Computed values

Fe$_3$Co$_6$InAl$_2$ (Immm, #71), (001) plane strained biaxially by -2.4% | GGA-PBEsol | maximum first-shell In–neighbour separation r$_{max}$ 2.849 Å | strain perpendicular to the (001) plane 1.657 %
In3GaAs4 (Amm2), at 2 GPa | GGA-PBE | maximum first-shell In–neighbour separation r$_{max}$ 2.664 Å | ΔV/V$_0$ -3.559 %
ordered In$_{0.5}$Ga$_{0.5}$P$_{0.5}$Sb$_{0.5}$ (Pmm2, #25), (001) plane strained biaxially by -0.8% | GGA-PBE | maximum first-shell In–neighbour separation r$_{max}$ 2.797 Å | strain perpendicular to the (001) plane 0.764 %
InGa$_3$Al$_2$N$_6$ (Cm, #8), (001) plane strained biaxially by +1% | GGA-PBE | maximum first-shell In–neighbour separation r$_{max}$ 2.160 Å | strain perpendicular to the (001) plane -0.733 %
In8P7As (Fmm2), +2% biaxial strain in the (001) plane | GGA-PBEsol | maximum first-shell In–neighbour separation r$_{max}$ 2.636 Å | strain perpendicular to the (001) plane -2.270 %
CuInW$_2$O$_8$ (C2/c, #15), (100) plane strained biaxially by -1.2% | GGA-PBEsol | maximum first-shell In–neighbour separation r$_{max}$ 2.228 Å | strain perpendicular to the (100) plane 1.253 %
Sc$_3$In$_2$AlN$_6$ (C2/m, #12), (001) plane strained biaxially by +1.5% | GGA-PBE | maximum first-shell In–neighbour separation r$_{max}$ 2.371 Å | strain perpendicular to the (001) plane -0.773 %
ordered In$_{0.375}$Ga$_{0.625}$N (Pm, #6), (001) plane strained biaxially by +0.5% | GGA-PBEsol | maximum first-shell In–neighbour separation r$_{max}$ 2.174 Å | strain perpendicular to the (001) plane -0.372 %